LaPt3Ga4 [P4/mmm] by N12 → density of electronic states g(E) within roughly 0.2 eV on either side of the Fermi level 0.476 states/eV per atom
ThSi2-type yttrium disilicide [I41/amd], +3% uniaxial strain along [100], other dimensions held by HSE06 → density of electronic states g(E) within roughly 0.2 eV on either side of the Fermi level 0.298 states/eV per atom, strain energy per atom 5.889 meV atom⁻¹, uniaxial stress (tension positive) 3.349 GPa
HfCdNAs [R-3m] by PBEsol+SOC → density of electronic states g(E) within roughly 0.2 eV on either side of the Fermi level 0.390 states/eV per atom
Ru2Pt3 [R-3m], +2.4% biaxial strain in the (0001) plane, other dimensions held by PBEsol → density of electronic states g(E) within roughly 0.2 eV on either side of the Fermi level 1.155 states/eV per atom, strain energy per atom 36.31 meV atom⁻¹, average of the two in-plane principal stresses (tension taken as positive) 15.58 GPa
WMoCuPt [Pmmm] by vdW-DF-cx → density of electronic states g(E) within roughly 0.2 eV on either side of the Fermi level 0.760 states/eV per atom, mean Fermi velocity ⟨vF⟩ 4.142 10⁵ m/s
MnCo2Ge [Fm-3m], +1.6% uniaxial strain along [111], other dimensions held by OFR2 → density of electronic states g(E) within roughly 0.2 eV on either side of the Fermi level 0.324 states/eV per atom, mean Fermi velocity ⟨vF⟩ 5.051 10⁵ m/s, spin polarization near EF 96.06 %, largest single-site spin moment (m_max) 3.096 Bohr magnetons, strain energy per atom 3.074 meV atom⁻¹, uniaxial stress (tension positive) 6.240 GPa; vs lab value: unstrained MnCo2Ge (Fm-3m): ordered moment 3.61 μB (for Mn, spin moment, neutron scattering)
Cd4Co [I4/m], +2.25% biaxial strain in the (001) plane, other dimensions held by r2SCAN (remark: doubtful) → density of electronic states g(E) within roughly 0.2 eV on either side of the Fermi level 0.380 states/eV per atom, strain energy per atom -3.628 meV atom⁻¹, average of the two in-plane principal stresses (tension taken as positive) -0.857 GPa
Cu4SnSb [P4/mmm], on the lattice of Ag4SnSb by HISS+SOC → density of electronic states g(E) within roughly 0.2 eV on either side of the Fermi level 0.279 states/eV per atom
Ta3Co2In3 [P-62m] by LDA → density of electronic states g(E) within roughly 0.2 eV on either side of the Fermi level 0.847 states/eV per atom, spin polarization near EF -6.89 %, largest single-site spin moment (m_max) 0.357 Bohr magnetons
alpha-zirconium [P63/mmc], +4.5% shear strain between [11-20] and [0001] by optB88-vdW → density of electronic states g(E) within roughly 0.2 eV on either side of the Fermi level 1.128 states/eV per atom, mean Fermi velocity ⟨vF⟩ 2.950 10⁵ m/s, unscreened plasma energy averaged over polarisation directions 3.967 eV, direction-averaged ρλ 13.42 10⁻¹⁶ Ω m²
BaRuAs2 [R-3m] by HSE06 → density of electronic states g(E) within roughly 0.2 eV on either side of the Fermi level 0.390 states/eV per atom
LaPt5 [P6/mmm] by HSE06 → density of electronic states g(E) within roughly 0.2 eV on either side of the Fermi level 0.505 states/eV per atom
BaAuInGa2 [Imm2] by vdW-DF-cx → density of electronic states g(E) within roughly 0.2 eV on either side of the Fermi level 0.395 states/eV per atom
La2Cu3Ge [Pmm2], on the lattice of La2Zn3Ge by AM05 → density of electronic states g(E) within roughly 0.2 eV on either side of the Fermi level 0.680 states/eV per atom
CoSiN2 [P63/mmc] by LDA → density of electronic states g(E) within roughly 0.2 eV on either side of the Fermi level 0.901 states/eV per atom
BaAg2PtAu [I4mm], on the lattice of BaMg2PtAu by PBEsol → density of electronic states g(E) within roughly 0.2 eV on either side of the Fermi level 0.345 states/eV per atom, unscreened plasma energy averaged over polarisation directions 4.248 eV, ab-plane unscreened plasma frequency 3.901 eV, c-axis unscreened plasma energy 4.870 eV, direction-averaged ρλ 19.34 10⁻¹⁶ Ω m², ρ0λ within the basal plane 23.74 10⁻¹⁶ Ω m²
Co2NbSi2 [I4/mmm], on the lattice of Co2HfSi2 by LDA → density of electronic states g(E) within roughly 0.2 eV on either side of the Fermi level 0.658 states/eV per atom
RbIn4 [I4/mmm] by optB88-vdW → density of electronic states g(E) within roughly 0.2 eV on either side of the Fermi level 0.365 states/eV per atom
Hf2ZrRh [P4/mmm] by rMGGAC → density of electronic states g(E) within roughly 0.2 eV on either side of the Fermi level 0.909 states/eV per atom
ScNbCo4 [F-43m], -1% biaxial strain in the (110) plane by PBEsol → density of electronic states g(E) within roughly 0.2 eV on either side of the Fermi level 1.260 states/eV per atom, strain energy per atom 3.175 meV atom⁻¹, average of the two in-plane principal stresses (tension taken as positive) -4.236 GPa
MgLaCu [P4/nmm] by MS0 → density of electronic states g(E) within roughly 0.2 eV on either side of the Fermi level 0.717 states/eV per atom
TiPtIn [P63/mmc] by PBEsol+SOC → density of electronic states g(E) within roughly 0.2 eV on either side of the Fermi level 0.695 states/eV per atom
MoCo2 [Cmcm], at 5 GPa by r2SCAN+rVV10+SOC → density of electronic states g(E) within roughly 0.2 eV on either side of the Fermi level 0.990 states/eV per atom
V2Ir3Mg [P4/mmm], on the lattice of V2Ir3Al by LAK → density of electronic states g(E) within roughly 0.2 eV on either side of the Fermi level 0.826 states/eV per atom
LaAu2ZnGe [I-4m2] by r2SCAN+SOC → density of electronic states g(E) within roughly 0.2 eV on either side of the Fermi level 0.393 states/eV per atom
Mg2TiSn [P4/mmm] by HSE06 → density of electronic states g(E) within roughly 0.2 eV on either side of the Fermi level 0.392 states/eV per atom, mean Fermi velocity ⟨vF⟩ 5.016 10⁵ m/s, shear modulus (VRH average) 52.05 GPa, Young's modulus (Voigt–Reuss–Hill average) 126.5 GPa, stiffness matrix element C11 138.2 GPa, stiffness matrix element C12 54.44 GPa
TaTiC2 [Pmmn] by AM05 → density of electronic states g(E) within roughly 0.2 eV on either side of the Fermi level 0.292 states/eV per atom
SnIn [C2/m] by PBEsol → density of electronic states g(E) within roughly 0.2 eV on either side of the Fermi level 0.474 states/eV per atom, mean Fermi velocity ⟨vF⟩ 13.10 10⁵ m/s
PtZn3 [I4/mmm] by N12 → density of electronic states g(E) within roughly 0.2 eV on either side of the Fermi level 0.226 states/eV per atom, mean Fermi velocity ⟨vF⟩ 9.723 10⁵ m/s
alpha-Sr2VO4, +1% biaxial strain in the (001) plane by rMS-RPBEl → density of electronic states g(E) within roughly 0.2 eV on either side of the Fermi level 0.373 states/eV per atom, spin polarization near EF 98.97 %, largest single-site spin moment (m_max) 1.012 Bohr magnetons, strain energy per atom 2.243 meV atom⁻¹, average of the two in-plane principal stresses (tension taken as positive) 1.998 GPa
WPt5 [P-62m], at 1.5 GPa by HSE06 → density of electronic states g(E) within roughly 0.2 eV on either side of the Fermi level 0.795 states/eV per atom
Ta2MnRu [Fm-3m] by revTPSS → density of electronic states g(E) within roughly 0.2 eV on either side of the Fermi level 0.864 states/eV per atom, mean Fermi velocity ⟨vF⟩ 3.107 10⁵ m/s